a-In-Zn-O (cation ratio In:Zn = 1:1), O atom (bonded to 2 In and 2 Zn; 3.03 Å from the defect) at an O vacancy with one H 3.6 Å away (charge -1; as H on metal; the missing O was bonded to 1 In and 3 Zn; the metals nearest to the vacant site are In at 2.0 Å, Zn at 2.1 Å, In at 2.4 Å, In at 2.6 Å and Zn at 3.1 Å) / DFT (r2SCAN) (remark: not checked against measurements; a learned potential made the glass; it may ionize in a larger cell; metals trap two of the electrons, and in HSE06 such forms are almost never as stable as charge +1; without the cell's charged background, about 0.2 eV higher per unit of positive charge; with the core hole its sign may differ) / ΔE<sub>B</sub>(O 1s, initial state) with respect to the pristine-film O average: 0.24 eV / initial-state oxygen 1s core-electron binding energy minus that of the same atom without the defect: 0.11 eV